First-principles data

Task: estimate the r2SCAN+rVV10 result for butanethiol adsorbed on W native oxide, modeled as a-WO3 with 4.1 OH/nm² (1.46 nm² periodic slab model) (remark: one patch of a glass that a learned potential made).
Answer: nearest-neighbour distance from the molecule's S to surface H 2.04 angstrom and q_Bader of the adsorbed molecule 0.12 e

Q: What does rev-vdW-DF2 give for the band of the bend of OH bonded to Si (the lower in wavenumber of 2 such; one mode per cell) at the reacting site after the step O-H* + SiMe3(NMe2) → O-SiMe2(NMe2)* + CH4 on amorphous SiO2 with 4.1 OH per nm² (1.5 nm² cell) (remark: such values missed their lab check in r2SCAN+rVV10; one small patch, and a learned potential made the glass; the product may have lower forms)?
A: The ν̃_harm is 1055 cm-1.

Task: estimate the DFT (r2SCAN) result for an O atom (bonded to 2 In and 2 Zn at 1.99 to 2.23 Å) (the lower in coupling of 2 such) in a-In–Ga–Zn–O with cation ratio In:Ga:Zn = 5:1:3 (sample 4, generated by quenching, no defect introduced) (remark: such values missed their lab check; a learned potential made the glass; the sign means little, as η is near 1).
Answer: ¹⁷O quadrupole coupling constant (C_Q) -2.63 MHz and η_Q 0.93

Q: What does DD-PBE0 on HSE06 geometries give for B on Si's site next to a vacancy of Si in diamond cubic Si in Fd-3m (charge 0, spin 1/2, about Cs symmetry, nucleus: Si with 4 Si at 2.34 to 2.38 Å, 5.94 Å from the atom with the most spin, mean of 2 alike)?
A: The local spin population from Voronoi analysis is 0.025 electrons.